DFT results

Calculations on outward diffusion of F at the Al-terminated NiAl(100) surface (the most weakly bound atom of an adsorbed layer of 4.5 F atoms/nm² (3 per cell), with the others left on the surface, from its most stable site up to 2.15 Å deep to that on the surface) with RPBE on rescaled rev-vdW-DF2 geometries (remark: not checked against measurements; metastable, as a structure with another adatom moved lies lower; a lower minimum on the inner side makes the barrier from there higher; the saddle leads to a state with another adatom moved) yield an overall barrier (without zero-point energy) of 0.81 eV. Calculations on the etch step *In + *OH + HCl(g) → *In-Cl + H2O(g) (HCl turning OH into H2O, with its Cl going to In; once the site has reacted with 1 HCl) on clean a-InGaZnO₄ (cell area 1.16 nm²) with RPBE//r2SCAN+rVV10 (remark: not checked against measurements; a higher saddle may lie on the way; one patch of a glass that a learned potential made; other bonds change too; the path doesn't form the gaseous product; the reference surface relaxed to a lower form) yield an overall barrier (largest rise from any state to a later one, desorption included) of 0.84 eV. Calculations on outward diffusion of C at the N-terminated ε-TaN(10-11) surface (1.2 carbon atoms per square nanometer, reaching the best surface site from the best buried site no deeper than 2.15 Å) with BEEF-vdW on rescaled rev-vdW-DF2 geometries (remark: not checked against measurements; a host atom moved far off its site; metastable, as a structure with a displaced host atom lies lower) yield an overall barrier (without zero-point energy) of 1.16 eV. With r2SCAN+rVV10 on rescaled rev-vdW-DF2 geometries, we obtain for inward diffusion of H at the Al/Ru-terminated RuAl(110) surface (the most weakly bound atom of an adsorbed layer of 10.5 H atoms/nm² (8 per cell), with the others left on the surface, from its most stable site up to 2.15 Å deep to that 2.15 to 4.3 Å deep) (remark: not checked against measurements; the slab may have a lower magnetic state) an overall barrier (without zero-point energy) of 0.12 eV. With RPBE on rescaled rev-vdW-DF2 geometries, we obtain for diffusion of subsurface C toward the Ti(0001) surface (1.9 carbon atoms per square nanometer, reaching the best surface site from the best buried site no deeper than 2.15 Å) (remark: the same calculation in rev-vdW-DF2 missed its lab check; magnetic, but relaxed without spin) an overall barrier (without zero-point energy) of 0.94 eV. Calculations on indiffusion of atomic fluorine at the cobalt/silicon-terminated CoSi(100) surface (5.1 at./nm² of adsorbed F (4 per simulation cell), surface-to-subsurface migration of the weakest-bound atom between its most stable sites, final depth up to 2.15 Å, others as surface spectators) with RPBE on rescaled rev-vdW-DF2 geometries (remark: not checked against measurements; the saddle leads to a state with another adatom moved) yield an overall barrier (without zero-point energy) of 4.90 eV. With r2SCAN+rVV10 on rescaled rev-vdW-DF2 geometries, we obtain for P out-diffusion at the Si-terminated tetragonal MoSi₂(112) surface (1.2 phosphorus atoms per square nanometer, reaching the best surface site from the best buried site no deeper than 2.15 Å) (remark: not checked against measurements; a host atom moved far off its site; metastable, as a structure with a displaced host atom lies over 1 eV lower; the saddle leads to a state with a displaced host atom) an overall barrier (without zero-point energy) of 0.09 eV. With RPBE on rescaled rev-vdW-DF2 geometries, we obtain for outward C diffusion at the RhSi(011) surface (MnP structure, Si termination) (b < a < c, 1.3 × 10¹⁴ cm⁻² C, initial state the most stable site at 2.15–4.3 Å, final state the most stable site up to 2.15 Å deep) (remark: not checked against measurements; a whole plane shifted sideways, so it may depend on the slab's size) an overall barrier (without zero-point energy) of 1.11 eV.